Simulation summary

| Compound | Case | Theory | Remark | Log10 of the reaction probability per collision (250 °C) |
|---|---|---|---|---|
| pristine TiN(100) | reaction Ru(chd)(CO)3 → Ru(chd)(CO)2* + CO* (Ru(chd)(CO)3 = tricarbonyl(1,3-cyclohexadiene)ruthenium) at a full inhibitor layer of acetic acid (bound by AcOH → C2H3O2* + ½ H2; 5.6 per nm²), in-plane cell area 1.78 nm², pressure of the gas 10 Pa | transition-state theory on rev-vdW-DF2//r2SCAN+rVV10 | not checked against measurements; from a constrained structure, not a true saddle; with estimated vibrations | -41.0 |
| clean Mo(110) | reaction Mo(C6H6)2 → C12H11Mo* + H* (by C-H scission) at a full inhibitor layer of (dimethylamino)trimethylsilane (bound by SiMe3(NMe2) → SiC5H14N* + ½ H2; 2.0 per nm²), less one molecule per cell,, in-plane cell area 1.54 nm², pressure of the gas 10 Pa | transition-state theory on r2SCAN+rVV10 | not checked against measurements; a structure isn't fully relaxed; with estimated vibrations | 0.0 |